Computed values

## Si(100)-(2×1), with one H on each dimer atom, then modified (added HCl: 1.7 per nm²), recoil ejection of Cl from the surface, kick along the outward normal to the Cl atom, which has 1 Cl-Si bond to the surface and is outermost, 1.18 nm² cell at 0 K
DFT-r2SCAN results
remark: Bader's method divides the host's own bonds unreliably
average net atomic charge (Bader) per Si atom bonded to it before the recoil is applied: 0.63 e